DFT results

am-InGaZnO4, Zn atom (bonded to 3 O and 1 H; to 4 O without the defect; 1.73 Å from the defect) at interstitial H (charge -1; as H on metal; nearest metals Zn at 1.7 Å, Zn at 1.7 Å, Zn at 2.6 Å, Zn at 2.8 Å and Zn at 3.3 Å)
functional: r2SCAN
remark: such values missed their lab check; a learned potential made the glass; usually not the lowest form at this charge; includes a lasting rearrangement of the glass
electric quadrupole interaction constant C_Q(⁶⁷Zn): 23.5 MHz
EFG asymmetry parameter η: 0.69